Computed values

MnFe14Zn in Cmmm, no. 65, neutral Fe vacancy (site 4 of 6), 32-atom simulation cell by PBEsol => density of states within about 0.4 eV of the Fermi energy 1.101 states/eV per atom, spin polarisation in the vicinity of the Fermi level 22.74 %, net spin magnetic moment per cell 59.64 μ_B, largest on-site spin moment 2.378 μ_B
PbRuO3 in P2_1/m, no. 11 by HSE06+D3 => V/N 13 Å³/atom
Y2ScCu3 in P4/mmm, no. 123, (101)-oriented surface, 6.4 Å thick layer by HSE06 => theoretical band gap E_g 0.0 eV
SnSi5 in Cmc2_1, no. 36, Ga-for-Si substitution (site 2 of 5), site fraction 1/30 by OFR2 (remark: doubtful: it includes the strain energy of another functional's geometry) => ΔE_sub 0.1 eV
CuP4 in P2_1/c, no. 14, (010)-oriented surface, 9.7 Å thick layer by HISS => theoretical band gap E_g 0.0 eV
Fe2Ir in C2/m by MACE-MPA-0 (machine-learned potential) (remark: without LO-TO splitting) => highest phonon wavenumber at q = 0 (without LO–TO splitting) 248 cm-1
Pu2RuOsB8 in Amm2, no. 38 by HSE06 (remark: not the ground state) => theoretical band gap E_g 0.0 eV
CrB-type YSi in Cmcm, no. 63, Sn-for-Si substitution, site fraction 1/16 by PBEsol => density of states within about 0.4 eV of the Fermi energy 0.541 states/eV per atom